Calculated properties

cubic Co7Mn (Fm-3m, no. 225) by PBEsol → unit cell dimension a 6.925 angstrom, mass per unit volume 9.352 g cm⁻³, average nearest-neighbour interatomic distance 2.448 angstrom, minimum first-shell distance around Mn 2.448 angstrom, maximum distance from Mn to its first-shell neighbors 2.448 angstrom
tetragonal Co11NiRu2Zn2 (I4/mmm, no. 139), under biaxial strain of +1% in the (001) plane by PBEsol → unit cell dimension a 5.054 angstrom, unit-cell parameter c 13.84 angstrom, mass per unit volume 9.771 g cm⁻³, average nearest-neighbour interatomic distance 2.479 angstrom, minimum first-shell distance around Zn 2.495 angstrom, maximum distance from Zn to its first-shell neighbors 2.527 angstrom
Ti3Mo13 (Amm2) by r2SCAN → unit cell dimension a 6.302 angstrom, lattice parameter b 8.889 angstrom, unit-cell parameter c 8.924 angstrom, mass per unit volume 9.240 g cm⁻³, average nearest-neighbour interatomic distance 2.711 angstrom
tetragonal Fe2Ge2Zr (I4/mmm, no. 139) by PBEsol (remark: doubtful) → unit cell dimension a 3.792 angstrom, unit-cell parameter c 10.10 angstrom, average of the 5 shortest interatomic distances from the Ge site 2.330 angstrom